Calculated properties

HSE06-D3(BJ)//r2SCAN+rVV10 with a ωB97M-V cluster correction run on amorphous SiO2 with a surface Si-CH3 density of 4.1 nm⁻², etch step (*O)2Si(CH3)2 + HF(g) + H2O(g) → (*O)2SiF(CH3) + CH4(g) + H2O(g) (HF replacing CH3, with H2O as the proton's relay), 1.45 nm² slab cell, reaction at the Si with starting bonds of 1.64 and 1.65 Å to O and 1.84 and 1.85 Å to C, of which the 1.85 Å one is cleaved (remark: not checked against measurements; a better way to the gas may need less; may include the release of crowding strain; one patch of a glass that a learned potential made; one site of one small amorphous model) finished: ΔE for desorbing both volatile reaction products = 0.48 eV